Calculated properties

Calculations on orthorhombic Al5Ni3La2 in Cmc21 with r2SCAN yield a 5d orbital population per La atom (occupied states) of 2.6, a mean energy of the filled lanthanum 5d states measured from the Fermi level of -2.52 eV, a 4f orbital population per La atom (occupied states) of 0.2, a mean energy of the filled lanthanum 4f states measured from the Fermi level of -1.58 eV, a 3d orbital population per Ni atom (occupied states) of 8.9 and a mean energy of the filled nickel 3d states measured from the Fermi level of -1.96 eV.

With r2SCAN+U, we obtain for NiTcO2 in C2/m a 3d orbital population per Ni atom (occupied states) of 8.5, a mean energy of the filled nickel 3d states measured from the Fermi level of -3.14 eV, a 4d orbital population per Tc atom (occupied states) of 5.3, a mean energy of the filled technetium 4d states measured from the Fermi level of -4.35 eV, a 2p orbital population per O atom (occupied states) of 5.0 and a mean energy of the filled oxygen 2p states measured from the Fermi level of -6.05 eV.

Calculations on monoclinic C4H6FO6Tb in C2/m with r2SCAN+rVV10 yield a 2p orbital population per O atom (occupied states) of 4.7, a band center ε_2p − E_VBM of occupied O states of -2.93 eV, a 2p orbital population per F atom (occupied states) of 5.6 and a band center ε_2p − E_VBM of occupied F states of -2.62 eV.

Calculations on tetragonal GaPd2Hf2Sb in I-42d with r2SCAN yield a 5d orbital population per Hf atom (occupied states) of 2.9, a band center ε_5d − E_VBM of occupied Hf states of -2.42 eV, a 4d orbital population per Pd atom (occupied states) of 9.1, a band center ε_4d − E_VBM of occupied Pd states of -4.23 eV, a 4s orbital population per Ga atom (occupied states) of 1.2 and a band center ε_4s − E_VBM of occupied Ga states of -6.36 eV.

Calculations on tetragonal Sn3MgTe4 in P4/mmm with r2SCAN+rVV10 yield a 5s orbital population per Sn atom (occupied states) of 1.9, a mean energy of the filled tin 5s states measured from the Fermi level of -6.72 eV, a 5p orbital population per Sn atom (occupied states) of 2.0, a 5s orbital population per Te atom (occupied states) of 1.8, a mean energy of the filled tellurium 5s states measured from the Fermi level of -11.92 eV and a 5p orbital population per Te atom (occupied states) of 4.5.

Calculations on huntite-type terbium gallium borate with r2SCAN yield a 2p orbital population per B atom (occupied states) of 1.0, a band center ε_2p − E_VBM of occupied B states of -4.56 eV, a 2p orbital population per O atom (occupied states) of 4.9 and a band center ε_2p − E_VBM of occupied O states of -2.89 eV.

Calculations on orthorhombic Zn3Cu2La3 in Cmcm with r2SCAN yield a 3d orbital population per Zn atom (occupied states) of 9.9 and a mean energy of the filled zinc 3d states measured from the Fermi level of -7.35 eV.

With r2SCAN+rVV10, we obtain for tetragonal Ba4SbP in P4/mmm a 3p orbital population per P atom (occupied states) of 4.9 and a mean energy of the filled phosphorus 3p states measured from the Fermi level of -2.45 eV.

With r2SCAN, we obtain for hexagonal Nb10BaSiO19 in P63 a 5p orbital population per Ba atom (occupied states) of 5.9, a band center ε_5p − E_VBM of occupied Ba states of -12.94 eV, a 4d orbital population per Nb atom (occupied states) of 3.1, a band center ε_4d − E_VBM of occupied Nb states of -3.67 eV, a 3p orbital population per Si atom (occupied states) of 0.8 and a band center ε_3p − E_VBM of occupied Si states of -7.57 eV.

With r2SCAN, we obtain for orthorhombic CoFe2B2 in Immm a 3d orbital population per Fe atom (occupied states) of 6.7, a mean energy of the filled iron 3d states measured from the Fermi level of -3.15 eV, a 3d orbital population per Co atom (occupied states) of 7.8, a mean energy of the filled cobalt 3d states measured from the Fermi level of -2.70 eV, a 2p orbital population per B atom (occupied states) of 2.8 and a mean energy of the filled boron 2p states measured from the Fermi level of -5.27 eV.

Calculations on monoclinic Ca6Sb3P in P21/c with r2SCAN+rVV10 yield a 5s orbital population per Sb atom (occupied states) of 1.8, a band center ε_5s − E_VBM of occupied Sb states of -8.07 eV, a 5p orbital population per Sb atom (occupied states) of 5.0, a band center ε_5p − E_VBM of occupied Sb states of -1.14 eV, a 3p orbital population per P atom (occupied states) of 5.0 and a band center ε_3p − E_VBM of occupied P states of -1.63 eV.

With r2SCAN, we obtain for NbIrAuZn in P4mm a 4d orbital population per Nb atom (occupied states) of 4.2, a mean energy of the filled niobium 4d states measured from the Fermi level of -2.58 eV, a 5d orbital population per Ir atom (occupied states) of 8.1, a mean energy of the filled iridium 5d states measured from the Fermi level of -3.09 eV, a 5d orbital population per Au atom (occupied states) of 9.7 and a mean energy of the filled gold 5d states measured from the Fermi level of -5.19 eV.

With r2SCAN, we obtain for tetragonal MgBiO2F in P4mm a 2p orbital population per F atom (occupied states) of 5.8 and a band center ε_2p − E_VBM of occupied F states of -3.04 eV.

With r2SCAN+rVV10, we obtain for InGe2SbTe5 in P3m1 a 5s orbital population per Sb atom (occupied states) of 1.9, a mean energy of the filled antimony 5s states measured from the Fermi level of -9.41 eV, a 5p orbital population per Sb atom (occupied states) of 2.8, a 5s orbital population per Te atom (occupied states) of 1.8, a mean energy of the filled tellurium 5s states measured from the Fermi level of -11.51 eV and a 5p orbital population per Te atom (occupied states) of 4.2.

Calculations on CuRe2(NH3)4O8 in P-1 with r2SCAN+U+rVV10 yield a 3d orbital population per Cu atom (occupied states) of 9.3, a band center ε_3d − E_VBM of occupied Cu states of -3.24 eV, a 5d orbital population per Re atom (occupied states) of 3.9, a band center ε_5d − E_VBM of occupied Re states of -5.68 eV, a 2p orbital population per O atom (occupied states) of 4.7 and a band center ε_2p − E_VBM of occupied O states of -3.55 eV.

With r2SCAN, we obtain for monoclinic Ti5S2 in C2/c a 3d orbital population per Ti atom (occupied states) of 3.1, a mean energy of the filled titanium 3d states measured from the Fermi level of -1.62 eV, a 3p orbital population per S atom (occupied states) of 4.5 and a mean energy of the filled sulfur 3p states measured from the Fermi level of -6.29 eV.